Calculated properties

r2SCAN with spin–orbit coupling run on CaMg30ZnO32 [P4/mmm] finished: valence spin splitting = 0.00 meV, valence spin splitting coefficient α = 0.00 eV Å, conduction spin splitting = 0.00 meV, conduction spin splitting coefficient α = 0.00 eV Å
r2SCAN with spin–orbit coupling run on K2AgP [Cmcm] finished: valence spin splitting = 0.00 meV, valence spin splitting coefficient α = 0.00 eV Å, conduction spin splitting = 0.00 meV, conduction spin splitting coefficient α = 0.00 eV Å